an extra S atom in amorphous Ta4N5 (in one cell, at the most stable site, with nearby atoms Ta 2.38, Ta 2.46, Ta 2.53, Ta 2.90 Å away, without zero-point energy) was studied in RPBE on rescaled r2SCAN geometries (remark: not checked against measurements; a most stable site has a host atom moved to another place, and a lower one may have been missed; a learned potential made the glass), where its dissolution energy per atom from gaseous triplet S2 at the most stable site equals -0.83 eV. one additional He atom incorporated in an amorphous Ti37Al27C36 matrix (in one cell, at the most stable site, with nearby atoms Ti 1.99, C 2.57, C 2.63 Å away, without zero-point energy) was studied in RPBE on rescaled r2SCAN geometries (remark: not checked against measurements; a site's energy may be too low, if the glass itself settled; a cell of the glass isn't fully settled; a most stable site has a host atom moved to another place, and a lower one may have been missed; a learned potential made the glass), where its E_sol per atom at the most stable site, He gas reference equals 1.50 eV. Within RPBE on rescaled r2SCAN geometries, one additional O atom incorporated in an amorphous Ta39Al14N47 matrix (in one cell, at the most stable site, with nearby atoms Al 1.82, Ta 2.08, Ta 2.15, Ta 2.17 Å away, without zero-point energy) (remark: not checked against measurements; the glass itself settled at a site, which makes this unsure; a most stable site has a host atom moved to another place, and a lower one may have been missed; a learned potential made the glass) is found to have a dissolution energy per atom from gaseous triplet O2 at the most stable site of -3.98 eV. one additional Br atom incorporated in an amorphous Ti35Si22N43 matrix (in one cell, at the most stable site, with nearby atoms Ti 2.62, Ti 2.72, Ti 2.74 Å away, without zero-point energy) was studied in PBEsol on rescaled r2SCAN geometries (remark: not checked against measurements; a site's energy may be too low, if the glass itself settled; a most stable site has a host atom moved to another place, and a lower one may have been missed; a learned potential made the glass), where its solution energy per atom at the most stable site relative to Br2 gas equals -2.63 eV. Within RPBE on rescaled r2SCAN geometries, one additional S atom incorporated in an amorphous W2N matrix (in one cell, at the most stable site, with nearby atoms W 2.37, W 2.40, W 2.44, W 2.54, W 2.55, N 2.61, N 2.63, W 2.71 Å away, without zero-point energy) (remark: not checked against measurements; a most stable site has a host atom moved to another place, and a lower one may have been missed; a learned potential made the glass) is found to have a dissolution energy per atom from gaseous triplet S2 at the most stable site of -1.12 eV. one additional C atom incorporated in an amorphous TaC matrix (in one cell, at the most stable site, with nearby atoms Ta 2.13, Ta 2.15, Ta 2.19, Ta 2.20, Ta 2.36 Å away, without zero-point energy) was studied in PBEsol on rescaled r2SCAN geometries (remark: not checked against measurements; the glass itself settled at a site, which makes this unsure; a cell of the glass isn't fully settled; a most stable site has a host atom moved to another place, and a lower one may have been missed; a learned potential made the glass), where its heat of solution per atom at the most favorable site, relative to diamond equals -0.91 eV.